compound  system  theory  remark  C-O distance at the transition state (a bond that the reaction forms) [Å]  lower bound on the transition state's imaginary frequency [cm-1]
bare amorphous Al2O3 surface  reaction Ru(tmm)(CO)3 → RuC7H6O3* (in which its C bonds to the surface's O; Ru(tmm)(CO)3 = tricarbonyl(trimethylenemethane)ruthenium), 1.11 nm² cell  r²SCAN+rVV10  one patch of a glass that a learned potential made  1.89  95
bare amorphous HfO2 surface  reaction Mo(CO)6 → MoC6O6* (in which its C bonds to the surface's O), 1.19 nm² cell  r²SCAN+rVV10  one patch of a glass that a learned potential made  1.97  216